compound; symmetry; system; method; remark; result; experimental value
Zr₂Al₂BaO₈; P3̄, No. 147; -; DFT (PBEsol); -; "elastic stiffness constant C13 53.62 GPa; elastic stiffness constant C33 93.28 GPa; elastic stiffness constant C44 19.07 GPa; Hill-averaged Poisson ratio 0.357; isotropic aggregate VP 5.281 km s⁻¹; vt (polycrystal) 2.488 km s⁻¹"; -
Bi₃As₅Te₆; Pm, No. 6; (001) in-plane biaxial strain of +2%; r2SCAN meta-GGA; -; "maximum first-shell bond length around bismuth 3.241 Å; εzz (z normal to the (001) plane) -2.606 %"; -
CdYbLi; P6̄m2, No. 187; ε_[112̄0] = -4.5%, uniaxial; DFT (PBEsol); -; average volume per atom 23.7 Å³/atom; -
ordered Sc₀.₂Al₀.₈N; Imm2, No. 44; -; N12; -; formation enthalpy -1.23 eV per atom; -
KLaZrSnO6; I-4; -; DFT (PBEsol); doubtful; hole conductivity effective mass (directional harmonic mean) 1.607 mₑ; -
Tl2Rb2TeSe; C2/c; -; HSE06 hybrid DFT; doubtful: it includes the strain energy of another functional's geometry; formation enthalpy -0.68 eV per atom; -
hexagonal lanthanum sesquioxide; -; (112̄0) in-plane biaxial strain of +2%; PET-OMat-S (machine-learned potential); -; "strain energy 5.833 meV atom⁻¹; avg. in-plane stress (+ = tension) 2.754 GPa"; -
SeOI₂; Pmmn, No. 59; -; DFT-LDA; -; effective mass of electrons 0.26 mₑ; -
C16H12N8S2; P-1; -; DFT-LDA; doubtful: it includes the strain energy of another functional's geometry; formation enthalpy -0.01 eV per atom; -
Cd₂GeSe₄; I4̄, No. 82; -; r2SCAN meta-GGA; -; calculated lowest direct bandgap 1.423 eV; -
MgSe; R-3m; -; DFT-LDA; -; hole conductivity effective mass (directional harmonic mean) 0.898 mₑ; -
Xe (xenon); Fm3̄m, No. 225; -; HSE12+SOC; -; "photon energy at which the absorption coefficient reaches 10 μm⁻¹ 7.961 eV; 589 nm reflectivity 4.524 %; RI at 589 nm 1.540; optical constant k at λ = 589 nm 0.000; RI at 193 nm 1.754; optical constant k at λ = 193 nm 0.000"; Xe (solid, Fm-3m): refractive index = 1.49 (40 K)